First-principles data

Crystal	Space group	System	Method	Remark	Result
diamond cubic Si	-	F_i–Zn_Si, total spin moment of 1 μB in the 0 charge state and 0 μB in the -1 charge state	HISS	such values missed their lab check	relaxation energy (charge 0, from the geometry of charge -1) 0.21 eV; Huang Rhys factor (charge 0, from the geometry of charge -1) 10; effective phonon energy (charge 0, along the 0/-1 configuration coordinate) 20 meV; relaxation energy (charge -1, from the geometry of charge 0) 0.26 eV; Huang Rhys factor (charge -1, from the geometry of charge 0) 11; effective phonon energy (charge -1, along the 0/-1 configuration coordinate) 25 meV
4H-SiC	-	Cl_C–As_Si, in the hh configuration (C on h, Si on h), M = 0 μB (q = +2) and 1 μB (q = +1), metastable structure at q = +2	HISS	depends on the cell's size; such values missed their lab check	relaxation energy (charge +2, from the geometry of charge +1) 0.77 eV; Huang Rhys factor (charge +2, from the geometry of charge +1) 14; effective phonon energy (charge +2, along the +2/+1 configuration coordinate) 54 meV; relaxation energy (charge +1, from the geometry of charge +2) 0.42 eV; Huang Rhys factor (charge +1, from the geometry of charge +2) 7.6; effective phonon energy (charge +1, along the +2/+1 configuration coordinate) 49 meV
beta-Ga2O3	C2/m	Br on O's site, on the O site with 3 Ga neighbours at a mean 1.91 Å, net spin 1 μB at charge +2 and 0 μB at charge +1	HSE06	one charge is never the lowest (negative U); from an extrapolated curve; such values missed their lab check	relaxation energy (charge +2, from the geometry of charge +1) 0.94 eV; Huang Rhys factor (charge +2, from the geometry of charge +1) 29
sapphire (Al2O3)	-	As_Al, net spin moment: 1 μB for charge -3, 0 μB for charge -4, metastable defect configuration for charge -3	DD-r2SCAN	one charge is never the lowest (negative U); an unsure charge correction; such values missed their lab check	relaxation energy (charge -3, from the geometry of charge -4) 1.63 eV; Huang Rhys factor (charge -3, from the geometry of charge -4) 52; effective phonon energy (charge -3, along the -3/-4 configuration coordinate) 26 meV; relaxation energy (charge -4, from the geometry of charge -3) 2.05 eV; Huang Rhys factor (charge -4, from the geometry of charge -3) 48; effective phonon energy (charge -4, along the -3/-4 configuration coordinate) 37 meV
InGaZnO4	P2/m	Hf on In's site next to interstitial F, with its cations ordered, on the In site with 6 O neighbours at a mean 2.19 Å, net spin 1 μB at charge +1 and 0 μB at charge 0, in a metastable form at charge +1	DD-r2SCAN	such values missed their lab check	relaxation energy (charge 0, from the geometry of charge +1) 2.09 eV
ordered Hf0.5Zr0.5O2	Pc	H_i–v_O, O position, neighbour shell 2 Hf + 1 Zr averaging 2.11 Å, spin moment 0 μB at q = +3, 1 μB at q = +2	HSE06	one charge is never the lowest (negative U); the pair isn't bound at some charges; such values missed their lab check	relaxation energy (charge +3, from the geometry of charge +2) 1.19 eV; Huang Rhys factor (charge +3, from the geometry of charge +2) 40; effective phonon energy (charge +3, along the +3/+2 configuration coordinate) 25 meV; relaxation energy (charge +2, from the geometry of charge +3) 1.17 eV; Huang Rhys factor (charge +2, from the geometry of charge +3) 39; effective phonon energy (charge +2, along the +3/+2 configuration coordinate) 25 meV
hexagonal La2O3	P-3m1	C on O's site, net spin 0 μB at charge +6 and 1 μB at charge +5, in a metastable form at charge +6	HSE06	one charge is never the lowest (negative U); an unsure charge correction; such values missed their lab check	relaxation energy (charge +6, from the geometry of charge +5) 2.22 eV; Huang Rhys factor (charge +6, from the geometry of charge +5) 54; effective phonon energy (charge +6, along the +6/+5 configuration coordinate) 39 meV; relaxation energy (charge +5, from the geometry of charge +6) 1.52 eV; Huang Rhys factor (charge +5, from the geometry of charge +6) 35; effective phonon energy (charge +5, along the +6/+5 configuration coordinate) 40 meV
monoclinic HfO2	P21/c	Ta_Hf–N_O, 4-fold Hf-coordinated O site, mean distance 2.20 Å, total magnetic moment 1 μB for q = -1 and 2 μB for q = -2	DD-r2SCAN	the pair isn't bound at some charges; such values missed their lab check	relaxation energy (charge -1, from the geometry of charge -2) 0.82 eV; Huang Rhys factor (charge -1, from the geometry of charge -2) 14; effective phonon energy (charge -1, along the -1/-2 configuration coordinate) 52 meV; relaxation energy (charge -2, from the geometry of charge -1) 0.74 eV; Huang Rhys factor (charge -2, from the geometry of charge -1) 13; effective phonon energy (charge -2, along the -1/-2 configuration coordinate) 48 meV